DFT results

We ran DFT-r2SCAN on Sr4Zn2SbAsBi2 (Cm) and found that its average As nearest-neighbor distance is 2.439 angstrom and its average Sb nearest-neighbor distance is 2.614 angstrom.